{"compound": "YInAlN3", "space_group": "Cm", "method": "HSE06@PBE", "calculated energy gap [eV]": 3.00}